O vacancy with 2 N in place of 2 O beside it near the interface of orthorhombic HfO2(100) on amorphous SiO2, 0.7 Å from interface 1, on the orthorhombic HfO2 side; TASK (remark: one site in one model; involves a charge at which two N have bonded as N2 or its anion; the defect moves or rebonds away from this site; includes a wider rearrangement of the stack; the same calculation in HSE06 missed its lab check); CTL (+4/+3) relative to the o-HfO2 VBM: 1.82 eV; CTL (+3/0) relative to the o-HfO2 VBM: 2.98 eV